reaction Ta((CH3)3CN)(N(CH3)2)2N* → Ta((CH3)3CN)(N(CH3)2)N* + N(CH3)2* on N-terminated ε-TaN(10-11); rev-vdW-DF2 (remark: this method missed its lab check); Ea from the adsorbed reactant: 0.30 eV